Calculated properties

Task: estimate the hybrid DFT (HSE06) result for FeRhPdZn (space group F-43m).
Answer: density of states within about 0.2 eV of the Fermi energy 0.439 states/eV per atom, degree of spin polarisation around E_F -58.78 % and maximum local spin moment 3.700 μB

Q: What does hybrid DFT (HSE06) give for the (100) surface of LaCoGeN (space group P4/nmm) (5.7 Å film)?
A: The density of states within about 0.2 eV of the Fermi energy is 0.199 states/eV per atom, the degree of spin polarisation around E_F is 63.49 % and the maximum local spin moment is 1.829 μB.